GGA-PBE run on LuB4 (space group #127), on the lattice of YB4 finished: density of states within about 0.4 eV of the Fermi energy = 0.110 states/eV per atom
GGA-PBEsol run on HgSTe4 (space group #59) (remark: doubtful) finished: density of states within about 0.4 eV of the Fermi energy = 0.632 states/eV per atom
MS2 run on CoNi3Si8 (space group #65), +1% biaxial strain in the (001) plane finished: density of states within about 0.4 eV of the Fermi energy = 0.184 states/eV per atom, energy relative to the unstrained structure = 2.379 meV per atom, mean biaxial stress (tension positive) = 2.908 GPa
revPBE run on PdNi (space group #59), no spin (remark: doubtful) finished: density of states within about 0.4 eV of the Fermi energy = 1.992 states/eV per atom